Computed values

Calculations on neutral interstitial O (Oᵢ) in Al₅InP₂Sb₄ (space group P1) (36-atom cell) with HSE06 yield a calculated largest spacing between adjacent energy levels near the Fermi level of 1.243 eV and a calculated energy of the lowest unoccupied state relative to the highest occupied state of 1.243 eV.